First-principles data

- reaction MoCp(CO)2(NO)* → Mo(cyclo[CCHCHCHCH])(CO)2(NO)* + H* on Mo(110): harmonic transition-state theory on r²SCAN+rVV10//rev-vdW-DF2 (remark: the same calculation in rev-vdW-DF2 missed its lab check on barriers; a ligand is bound by another atom than usual; it probably has a faster way to split) log10(k_rev/s⁻¹) at 300 °C, per site at unit coverages -9.1